Computed values

rSCAN run on LiNa2VSe4 (I-42m, tetragonal) finished: mh* (harmonic average over directions) = 0.740 mₑ
DFT (PBEsol) run on Sc2Al3BN6 (R3, rhombohedral) finished: mh* (harmonic average over directions) = 3.088 mₑ
DFT (PBEsol) run on Zn3InGaSe6 (R3, rhombohedral) finished: mh* (harmonic average over directions) = 0.310 mₑ
r2SCAN+D3(BJ) run on C5H4F2OS2 (C2/c) (remark: doubtful) finished: mh* (harmonic average over directions) = 3.771 mₑ
HLE17 run on rhombohedral Bi2Te3 (R-3m), +1.6% uniaxial strain along [0001] finished: mh* (harmonic average over directions) = 0.268 mₑ [observed: unstrained Bi2Te3 (R-3m): hole mass = 0.21 m_e (300 K)]
r2SCAN meta-GGA run on Ba4Bi2Se (I4/mmm, tetragonal) finished: mh* (harmonic average over directions) = 0.363 mₑ
r2SCAN+D3(BJ) run on C6H4S4 (P21/c, monoclinic), under 1.5 GPa finished: mh* (harmonic average over directions) = 1.733 mₑ
PBEsol+D3(BJ) run on Rb2LiI3Br6 (C2/m) (remark: doubtful: it relaxed to a cell whose proportions differ from the given one's by over 8%) finished: mh* (harmonic average over directions) = 1.068 mₑ